First-principles data

- NaHgPS4 (I-4): r2SCAN+SOC V/N 26.7 Å3/atom